The (110) surface of Fe5Co3PdNi in P4mm (3.8 Å film) was studied in HISS, where its work function φ equals 4.20 eV.